formula  space group  theory  worst-axis ρ_0λ [×10⁻¹⁶ Ω m²]
Ag8In2Ga  C2/m, #12  r2SCAN  11.9
BaZn4Ga2  Cmmm, #65  r2SCAN  17.1